## RhZnP (100) surface (Pnma, #62)
r²SCAN results
surface energy: 0.75 J/m²